Computed values

* cubic LaMg₃(111) covered by tetragonal IrO₂(101), lattice match 2: r2SCAN+rVV10 ideal work of separation (W_sep) 4.72 J/m2, shortest interfacial contact distance 1.90 Å, work function of IrO₂ minus that of LaMg₃ 1.90 eV